the gas-phase abstraction Rh(EtCp)(cod) + OH → Rh(cyclo[CH2CH2CHCHCH2CHCHCH])(EtCp) + H2O, cod: 1,5-cyclooctadiene by r2SCAN-D4//ωB97X-D3(BJ) (remark: the same calculation in ωB97M-V missed its lab check on activation energies) → enthalpy barrier at 298 K with respect to the free reactants on the doublet potential energy surface -25.7 kJ mol⁻¹
pristine (110) facet of rutile-type SnO2, C atom (in CHO2; bonded to H and 2 O) of reacted HCOOH (split into CHO2 (on Sn) and H (on O)), areal coverage of 0.78 per square nanometer by HSE06 ΔSCF on r2SCAN+rVV10 geometries (remark: its lab check passed, but had no case like this; other products may be lower; less sure, as electrons probably drifted into a level that the hole pulls down) → C 1s core-level binding energy (CLBE, from the surface's pre-adsorption vacuum level, aligned to one measured peak) 295.69 eV
Hf on Ta's site in amorphous Ta50C25N25, mean over sites by r2SCAN (remark: not checked against measurements; a learned potential made the glass; sites were chosen for an easy hop of the host's atom) → binding energy to a neighboring Ta vacancy (positive = attractive) 0.22 eV, barrier to jump into a neighbouring Ta vacancy 0.73 eV, vacancy-mechanism activation energy referenced to Ta self-diffusion, ΔE_m − E_b with E_b positive for attraction -0.83 eV
monoclinic HfO2 (space group No. 14), nitrogen on the oxygen site neighboring tantalum on the hafnium site, O sublattice position coordinated by 4 Hf atoms, mean separation 2.20 Å, total spin magnetization 0 μB (charge state 0), 1 μB (charge state -1) by DD-r2SCAN + one-dimensional multiphonon theory with HSE06 coupling (remark: from an extrapolated curve; near or past the s-wave limit, so it only shows fast capture; such values missed their lab check badly, and real capture can be far faster) → direct non-radiative multiphonon capture cross-section for electrons at 300 K, defect initially in charge state 0 4e-14 cm²
Pt at the Mo(110)/TiN(111) coincidence interface with Ti-terminated TiN, Γ = 1/0.98 atoms/nm², 14:13 interface supercell, twisted by 0.8°, TiN lattice strained 0.2% and -2.7% by PBEsol (remark: the same calculation in r2SCAN missed its lab check; an idealized interface, with no sites tried inside the TiN) → solute-induced change in the work of separation per solute atom in the Rice-Wang model, solute on the Mo side after fracture (negative = embrittling) -0.22 eV
α-Ga2O3 (R-3c) with Hf on 1.56% of the Ga sites (6.5×10²⁰ cm⁻³), periodic array of neutral dopants, at the undoped r2SCAN lattice, no spin-orbit coupling by LAK on r2SCAN geometries (remark: the same calculation in HSE06 missed its lab check) → calculated bandgap shift upon doping, measured between the host-like band edges 0.050 eV
hydroxylated hexagonal La2O3(0001) surface with 10.0 OH/nm², band of the O-H stretch of weakly hydrogen-bonded OH bonded to three La (the lower in wavenumber of 2 such; one mode per cell) at the reacting site after the step O-HfCl3* + H2O → O-HfCl2(OH)* + HCl (earlier: HfCl4 binds at O-H and loses Cl as HCl), lateral cell size 1.2 nm² by PBEsol (remark: one of several forms of this termination; the product may have lower forms) → average length of the bonds undergoing the stretching vibration 0.985 Å
zincblende AsGa, nitrogen on the arsenic site neighboring sulfur on the arsenic site, charge +1, Cs symmetry, local vibrational mode: the 2nd highest of 3 by RPBE at r2SCAN's lattice (remark: the cell may be too small) → vibrational wavenumber in the harmonic approximation using a cell with 64 sites and a single k point 450 cm⁻¹
CCHCHCHCHC* dissociation to 2 CHCHC* on the Si termination of Mo5Si3(110) by harmonic transition-state theory on rev-vdW-DF2 (remark: this method missed its lab check on barriers) → log10 k_fwd (s⁻¹) at 200 °C -2.3, log10 k_fwd (s⁻¹) at 300 °C 0.4, log10 k_fwd (s⁻¹) at 400 °C 2.3, common logarithm of the rate constant of the back reaction in s⁻¹ per site, at 300 °C and unit coverages 4.8
adatom-reconstructed clean Ge(111)-2×2, reaction NH3(g) → NH2* + H* (dissociative adsorption; NH2 goes to the Ge adatom and H to the Ge rest atom) at an adatom and the nearest rest atom (bare Ge and bare Ge), 1.66 nm² slab cell by transition-state theory on HSE06-D3(BJ)//r2SCAN+rVV10 (remark: r2SCAN+rVV10 missed its lab check on barriers) → log10 of the reaction rate per free site in s⁻¹ from the gas at 1 Torr and 300 °C -1.5, log10 of the reaction rate per free site in s⁻¹ from the gas at 1 Torr and 400 °C -1.0, log10 of the reaction rate per free site in s⁻¹ from the gas at 1 Torr and 500 °C -0.5, log10 k_ads→TS (k in s⁻¹) at 300 °C 4.7, log10 k_ads→TS (k in s⁻¹) at 400 °C 5.7, log10 k_ads→TS (k in s⁻¹) at 500 °C 6.5
ruthenium (10-10) surface, bare before adsorption, with 4.4 × 10¹⁴ F atoms/cm² adsorbed, reaction 1/2 F2(g) → F(surface), lateral cell area of 0.92 nm² by r2SCAN+rVV10 (remark: this method missed its lab check; its electronic state is in doubt; r2SCAN+rVV10's magnetism here may be an artefact) → mean reaction energy between zero coverage and this coverage -3.57 eV, interval-averaged reaction energy (coverage from 2.2/nm² to the current coverage) -3.56 eV
amorphous In-Zn mixed oxide with a molar In-to-Zn ratio of 2:1, In atom (bonded to 6 O at 2.12 to 2.33 Å), pristine structure from quench run 5 by r2SCAN (remark: such values missed their lab check, which had only other elements; a learned potential made the glass) → QCC C_Q for In-115 -158 MHz, EFG asymmetry parameter η 0.54
reaction Mo(CH2CHCH2)Cp(CO)2* → Mo(CH2CHCH2)(CO)2* + (Cp)* on Mo(110) precovered with 4.6 O per nm², simulation cell of 1.75 nm² in the surface plane by RPBE//rev-vdW-DF2 (remark: the barrier may be too high, as the path starts above the reactants' lowest state; DFT didn't follow the whole path; the clean surface's value is doubtful) → E_TS(covered) − E_TS(clean), both relative to the gas phase 1.43 eV
diffusion of the Si self-interstitial along the coincidence interface of tetragonal WSi2(110) with Ta-terminated WC-type TaN(0001), 4:9 coincidence cell, rotation angle 0.2°, TaN strained by 3.1% and 2.3% by PBEsol (remark: the same calculation in r2SCAN missed its lab check; an idealized interface) → segregation energy referenced to the identical defect in bulk WSi2 (negative values favor segregation) -2.81 eV
Ir (space group Fm-3m), randomly placed Hf atoms on Ir sites, 12.0 per 100 lattice sites, atoms at rest, averaged over directions by PBEsol + Kubo-Greenwood (remark: spin-orbit coupling, which is left out, would probably raise it) → electrical resistivity in the T → 0 limit 44.8 μΩ-cm, residual resistivity per unit defect concentration 3.7 μΩ cm per % of sites
bare GaN(10-10) surface, surface Ga atom (bonded to 3 N, and to O of the adsorbate; 0.1 Å below the adsorbate-free surface's top heavy atom) beside intact adsorbed Mo(CO)6, areal coverage of 1.01 per square nanometer by PBEsol ΔSCF on r2SCAN+rVV10 geometries (remark: its lab check passed, but had no case like this; its calibration, in a metal, may not carry over) → Ga 2p3/2 core-level binding energy (CLBE, from the surface's pre-adsorption vacuum level, aligned to one measured peak) 1121.89 eV
amorphous In-Ga-Zn-O (In:Ga:Zn = 2:1:1), In atom (neighbours O at 2.05, 2.09, 2.12, 2.19 and 2.34 Å; nearest metal Ga at 2.95 Å; 2.66 Å from the defect) at an O vacancy (charge +1; the missing O was bonded to 2 In, 1 Ga and 1 Zn; nearest metals Ga at 2.2 Å, Zn at 2.2 Å, In at 2.4 Å, In at 2.7 Å and In at 3.2 Å) by r2SCAN (remark: not checked against measurements; a learned potential made the glass; this method's Ga and In couplings were 30 to 70% too small in two measured radicals; the isotropic part lacks core polarization; this form is never the stable one in HSE06) → isotropic part of the ¹¹⁵In hyperfine tensor 291 MHz, smallest-magnitude principal value of the ¹¹⁵In hyperfine tensor 275 MHz, A_mid(¹¹⁵In) (hyperfine principal value of intermediate magnitude) 279 MHz, A_max(¹¹⁵In) (hyperfine principal value of largest magnitude) 320 MHz
hexagonal NTa (space group No. 189), phosphorus interstitial defect, P on the N site with the host atom pushed off it, p(P2) = 1 bar, assuming no compound formation by r2SCAN (remark: not checked against measurements; the small cell strains the interstitial, raising its energy) → log₁₀ c_eq (dissolved P atoms per host atom, T = 100 °C) -57.5, log₁₀ c_eq (dissolved P atoms per host atom, T = 400 °C) -34.1, log₁₀ c_eq (dissolved P atoms per host atom, T = 800 °C) -23.1
hexagonal Si2Ta (space group No. 180), phosphorus interstitial defect, P at its preferred site, with 4 Si and 4 Ta in its coordination shell by r2SCAN → minimum P-Si distance 2.22 Å, minimum P-Ta distance 2.65 Å, distance from P to the nearest ideal Si lattice site 1.71 Å
ZrO2(-111) (monoclinic phase, bare surface), etch step *OH + *OH → *O + H2O(g) (H2O forming from OH and a neighbouring OH; once the site has reacted with 2 HCl), lateral cell area of 1.33 nm² by ωB97M-V//r2SCAN+rVV10 (remark: not checked against measurements; a better way to the gas may need less) → desorption energy of the volatile product 2.03 eV
cubic MgO (space group No. 225), boron on the magnesium site neighboring fluorine on the oxygen site, charge -1, spin 1/2, about Cs symmetry, nucleus: O with 5 Mg at 1.95 to 2.05 Å, 2.82 Å from the atom with the most spin by r2SCAN on HSE06 geometries → ¹⁷O C_Q 1.85 MHz, atomic spin population (Voronoi partitioning) 0.051 electrons
trigonal Al3Ni2 (space group No. 164), vacancy-mediated migration of calcium, Ni-site species + V_Ni pair, chemical-potential range cut off by elemental precipitation or spontaneous vacancies, stability against other compounds not imposed by optB86b-vdW on r2SCAN geometries (remark: the same calculation in r2SCAN missed its lab check; an upper bound; diffusion in real samples may be far faster) → diffusion activation energy at the equilibrium vacancy concentration under Ni-rich conditions 2.77 eV, diffusion activation energy at the equilibrium vacancy concentration under Al-rich conditions 1.23 eV
bilayer of α-In2Se3-type Al2Se3 (fourfold side down) on α-In2Se3-type Al2Se3 (fourfold side up) in AcBbA CbBaC stacking, registry given bottom first, anions in caps by LDA (remark: not checked against measurements) → VBM energy with the top-side vacuum level set to zero -6.627 eV, conduction-band minimum (CBM) measured from the upper-surface vacuum level -5.230 eV
(111) face of bare gold, ordered monolayer of the phosphonic acid C12H11O3P (R-PO(OH)2 → RPO3H* + ½ H2, R = biphenyl-4-yl), surface density 3.92 molecules per nm², 2 in each cell by BEEF-vdW on rev-vdW-DF2 geometries (remark: this kind of calculation missed its lab check; such changes were mostly too negative; without the herringbone reconstruction) → ΔΦ -0.67 eV